Calculated properties

* ordered Ba₀.₂₅Sr₀.₇₅GaSi (P6̄m2, No. 187): LDA (remark: doubtful: it includes the strain energy of another functional's geometry) mixing energy relative to SrGaSi and BaGaSi in the P6̄m2 structure 6.491 meV/atom